Formula, Space group, Case, Theory, Remark, Result
Ba₃SrTaNbO₉, P3m1, -, r2SCAN meta-GGA, doubtful: the cell and its end members may not have kept one structure, ΔE_mix vs. P-3m1 Ba₃SrTa₂O₉ and P-3m1 Ba₃SrNb₂O₉ -0.257 meV atom⁻¹
copper(I) tetraiodomercurate(II) (Cu₂HgI₄), P-42m, "neutral Hg-on-I antisite (Hg_I), 28-atom supercell, referenced to the pure elements", r2SCAN meta-GGA, -, energy of formation 1.7 eV
Rh₇Co, Fm-3m, -, r2SCAN meta-GGA, not the ground state, length of lattice vector a 7.561 Å
MgPbS2, C2/m, "(100) surface, 14.0 Å film", PET-OMat-S (machine-learned potential), -, γ_surf 0.1 J/m^2
Mg₈Ni₅PdCu₂, P2/m, -, r2SCAN meta-GGA, -, density of states N(E) averaged over approximately E_F ± 0.4 eV 0.469 states/eV per atom; ΔE_mix vs. R-3m Mg₄Pd₃Cu and R-3m Mg₄Ni₃Cu 4.804 meV atom⁻¹
KLuO2, R-3m, "neutral Lu-on-K antisite, 28-atom cell, from the pure elements", HSE06 hybrid DFT, doubtful: it includes the strain energy of another functional's geometry, energy of formation 2.7 eV
CaLa₂Pt₂PdSn₃, Amm2, "(110) surface, 7.9 Å thick layer", HSE06 hybrid DFT, -, calculated bandgap 0.0 eV
Rh2CoSe6, C2/m, "(110) surface, 7.2 Å film", r2SCAN meta-GGA, -, density of states N(E) averaged over approximately E_F ± 0.2 eV 0.634 states/eV per atom
Cu2Sb2S5, -, "Sn substituting for Sb in a sheet, 1 in 8", N12, doubtful: it includes the strain energy of another functional's geometry, substitution energy E_sub -0.5 eV
ordered Hf₀.₅Zr₀.₂₅Ti₀.₂₅Te₂, -, "neutral Hf vacancy defect (v_Hf) in a sheet, 36-atom supercell, referenced to the pure elements", r²SCAN+SOC, doubtful: it includes the strain energy of another functional's geometry, energy of formation 4.8 eV
ordered Mg₀.₅Cd₀.₅S₀.₅Se₀.₅, Pmn2₁, "(100) surface, 4.2 Å thick layer", MGGAC, -, ionisation energy 6.8 eV
NbIr, -, "(001) surface slab, ca. 10 Å thick, outermost niobium exchanged for hafnium", HSE06 hybrid DFT, -, density of states N(E) averaged over approximately E_F ± 0.2 eV 0.484 states/eV per atom